First-principles data

| Compound | Symmetry | Case | Method | Longest I–X distance (X = first-shell neighbor) [Å] | Strain perpendicular to the (010) plane [%] |
|---|---|---|---|---|---|
| LuBrI2 | P21/m | +1.5% biaxial strain in the (010) plane | r²SCAN+D3(BJ) | 3.027 | -0.266 |
| LaBrI2 | Cmcm, #63 | +3% equibiaxial strain in (010) | HSE06+D3 | 3.514 | -1.768 |